First-principles data

P2S7 (space group P2_1/c, monoclinic), (010) surface, outermost layer S, subsurface S, S, S and S, from the bulk band edges / HSE / CBM depth below vacuum: 3.80 eV
monoclinic HfO2 (space group P21/c), Lu on Hf's site next to interstitial F / HSE (remark: Lu_Hf–F_i(+1) can rearrange into a lower defect; the host may rearrange around Lu_Hf–F_i(+1); a lower state of Lu_Hf–F_i(+1) may be missing; Lu_Hf–F_i can rearrange into a lower defect) / magnetic moment (q = +1): 1 μB
ZnAlON (space group Pmc2_1, orthorhombic), (010) surface, outermost layer Zn, subsurface N / r²SCAN / computed band gap at the surface: 1.78 eV
BaPd2Sb2 (space group I4/mmm), (103) surface, ending in Pd over Sb / r2SCAN+rVV10 / surface energy γ: 0.71 J m-2